Simulation summary

Formula  Space group  Functional  Remark  Result
LaCuF₆  R3̄m  BLYP  doubtful  V/N 13 Å³ per atom
CoCu  P3̄m1  PBEsol  -  total magnetic moment per atom 0.8 Bohr magnetons per atom